DFT results

Cd2CuP2O8 (P-1), (001) surface, 13.0 Å film; r2SCAN+D3(BJ)-ATM; conduction band minimum below the vacuum level: 4.9 eV
OsK2Cs2O4(010) (C2/m, No. 12), 9.6 Å thick film; DFT (r2SCAN); conduction band minimum below the vacuum level: 2.3 eV